At the r²SCAN level, Ga5AgSe4S4 in P-42m, tetragonal (300 K) shows a lattice thermal conductivity within one 100 nm grain (a) of 2.5 W/(m K), a lattice thermal conductivity within one 100 nm grain (b) of 2.5 W/(m K) and a lattice thermal conductivity within one 100 nm grain (c) of 0.50 W/(m K).

At the r2SCAN+rVV10 level, the magnesium cadmium sulfide MgCd4S5 in I-4, tetragonal (300 K) shows a lattice thermal conductivity within one 100 nm grain (a) of 2.7 W/(m K), a lattice thermal conductivity within one 100 nm grain (b) of 2.7 W/(m K) and a lattice thermal conductivity within one 100 nm grain (c) of 2.4 W/(m K).

According to r2SCAN+rVV10, the lanthanum selenide La2Se3 in P21/m, monoclinic (600 K) has a lattice thermal conductivity within one 100 nm grain (a) of 0.96 W/(m K), a lattice thermal conductivity within one 100 nm grain (b) of 1.3 W/(m K) and a lattice thermal conductivity within one 100 nm grain (c) of 0.80 W/(m K).

At the r²SCAN level, CaSnB2S6 in R-3 (at 600 K) shows a lattice thermal conductivity within one 100 nm grain (a) of 1.2 W/(m K), a lattice thermal conductivity within one 100 nm grain (b) of 1.2 W/(m K) and a lattice thermal conductivity within one 100 nm grain (c) of 0.84 W/(m K).

According to r²SCAN, the samarium zirconium fluoride SmZrF7 in P21/c, monoclinic (300 K) has a lattice thermal conductivity within one 100 nm grain (a) of 1.4 W/(m K), a lattice thermal conductivity within one 100 nm grain (b) of 1.5 W/(m K) and a lattice thermal conductivity within one 100 nm grain (c) of 1.5 W/(m K).

According to r²SCAN, the strontium magnesium nitride SrMg2N2 in P-3m1, trigonal (300 K) has a lattice thermal conductivity within one 100 nm grain (a) of 7.6 W/(m K), a lattice thermal conductivity within one 100 nm grain (b) of 7.6 W/(m K) and a lattice thermal conductivity within one 100 nm grain (c) of 4.3 W/(m K).

At the r2SCAN+rVV10 level, Al2SeS2 in I41md, tetragonal (600 K) shows a lattice thermal conductivity within one 100 nm grain (a) of 1.6 W/(m K), a lattice thermal conductivity within one 100 nm grain (b) of 1.6 W/(m K) and a lattice thermal conductivity within one 100 nm grain (c) of 1.5 W/(m K).

At the r2SCAN+rVV10 level, the barium gadolinium indium selenide Ba2GdInSe5 in Cmc21, orthorhombic (300 K) shows a lattice thermal conductivity within one 100 nm grain (a) of 2.4 W/(m K), a lattice thermal conductivity within one 100 nm grain (b) of 0.67 W/(m K) and a lattice thermal conductivity within one 100 nm grain (c) of 0.89 W/(m K).